Calculated properties

| Formula | Case | Functional | Remark | Result |
|---|---|---|---|---|
| methylated amorphous SiO2 (a model of SiOCH), with 2.8 Si-CH3 and 1.4 OH per nm², carrying the product of O-H* + Mo(cht)(CO)3 → O-Mo(CO)3(cht·H)* | reaction Mo(CO)3(cht·H)* + H2 → MoH(CO)3(cht·H)* + H* (with that H on an atom that held the fragment), 1.45 nm² cell | optB88-vdW//r2SCAN+rVV10 | not checked against measurements; a higher saddle may lie on the way; one patch of a glass that a learned potential made; the precursor's own reaction is doubtful; the slab may have a lower form | barrier height measured from the adsorbed state 1.04 eV; transition-state energy referenced to the reactants at infinite separation 0.94 eV |
| pristine (100) surface of TiN | WOCl4 adsorbed on a full inhibitor layer of butanethiol (bound by BuSH → C4H9S* + ½ H2; 5.6 per nm²), less one molecule per cell,, 1.78 nm² cell | rev-vdW-DF2//r2SCAN+rVV10 | not checked against measurements; it binds more strongly between the inhibitors; the adsorbed precursor is ionized, so this holds only at about one per cell; the reference layer relaxed to a lower form | adsorption energy for molecular (undissociated) adsorption, negative if favourable -0.81 eV |
| clean W(110) | reaction Hf(MeCp)2Me(OMe) → Hf(MeCp)2(OMe)* + Me* (Hf(MeCp)2Me(OMe) = methoxo(methyl)bis(methylcyclopentadienyl)hafnium) at a full inhibitor layer of butanethiol (bound by BuSH → C4H9S* + ½ H2; 6.1 per nm²), 1.48 nm² cell, gas at 10 Pa | transition-state theory on rev-vdW-DF2//r2SCAN+rVV10 | not checked against measurements; from a constrained structure, not a true saddle; the final products' energy is unknown; with estimated vibrations | log₁₀ of the net reaction rate per surface site (s⁻¹) at 150 °C, side reactions ignored -92.1; log₁₀ of the net reaction rate per surface site (s⁻¹) at 250 °C, side reactions ignored -75.5; log₁₀ of the net reaction rate per surface site (s⁻¹) at 350 °C, side reactions ignored -64.2 |
| amorphous HfO₂ with 6.7 OH per 100 Å² of surface | tetrakis(dimethylamido)hafnium adsorbed on a full inhibitor layer of imidazole (bound by imidazole + OH* → C3H3N2* + H2O; 3.3 per nm²), less one molecule per cell,, 1.19 nm² cell, gas at 10 Pa | transition-state theory on HSE06-D3(BJ)//r2SCAN+rVV10 | not checked against measurements; a better pose may have been missed; one patch of a glass that a learned potential made; with estimated vibrations | log₁₀ of the equilibrium fractional surface coverage of the undissociated molecule at 250 °C, reactions excluded -1.8 |